r2SCAN with HSE06 band edges run on monoclinic RbBiCr4O14 (rubidium bismuth chromium oxide) (P2_1/c), Ba replacing Rb, in equilibrium with the host's decomposition products (remark: further charges may be stable) finished: formation energy with the Fermi level at midgap = 0.08 eV
r2SCAN with HSE06 band edges run on rhombohedral MgCdO2 (magnesium cadmium oxide) (R-3m), Mg vacancy, at the allowed chemical potentials that minimize its formation energy finished: formation energy with the Fermi level at midgap = 2.91 eV
r2SCAN with HSE06 band edges run on beta-silicon carbide, Ni interstitial, at the allowed chemical potentials that minimize its formation energy (remark: further charges may be stable) finished: formation energy with the Fermi level at midgap = 4.20 eV
r2SCAN+rVV10 with HSE06 band edges run on perovskite barium zirconium sulfide, Ba-on-Zr antisite, at the allowed chemical potentials that minimize its formation energy (remark: further charges may be stable) finished: formation energy with the Fermi level at midgap = 2.74 eV
r2SCAN with HSE06 band edges run on orthorhombic GaCdON (Pca2_1), Ho replacing Cd, in equilibrium with the host's decomposition products finished: formation energy with the Fermi level at midgap = 0.44 eV
r2SCAN with HSE06 band edges run on beta-yttrium disilicate, H interstitial, at the allowed chemical potentials that minimize its formation energy finished: formation energy with the Fermi level at midgap = 1.21 eV
r2SCAN with HSE06 band edges run on Mg2GeO4 (Imma), Sb on Ge's site, in the growth that favours it most (remark: further charges may be stable) finished: formation energy with the Fermi level at midgap = -0.42 eV
r2SCAN with HSE06 band edges run on α-Al2O3 (R-3c), Cr on Al's site, in the growth that favours it most (remark: further charges may be stable) finished: formation energy with the Fermi level at midgap = 0.29 eV